Calculated properties

r²SCAN+U run on NbO20P4V3 in P4 finished: incompressibility = 50 GPa
r²SCAN+rVV10 run on sulvanite-type Cu3TaTe4 finished: incompressibility = 38 GPa
GGA-PBEsol run on CMoNNb in Pmm2 finished: incompressibility = 353 GPa
r²SCAN run on BTaW2 in I41/amd finished: incompressibility = 314 GPa
r²SCAN+rVV10 run on GaAl4Sb5 in Imm2 finished: incompressibility = 57 GPa
r²SCAN run on Ba4NiP2 in I-42d finished: incompressibility = 30 GPa
GGA-PBEsol run on Sc4B4CO in R3m finished: incompressibility = 186 GPa
r²SCAN run on AlN3O3Si3 in Amm2 finished: incompressibility = 130 GPa
r²SCAN run on GaOZr3 in Cmcm finished: incompressibility = 153 GPa
r²SCAN run on Ru3W in P-6m2 finished: incompressibility = 327 GPa
r²SCAN run on Al2CuRh in Fm-3m finished: incompressibility = 174 GPa
GGA-PBEsol run on ZnZr3 in Pm-3m finished: incompressibility = 103 GPa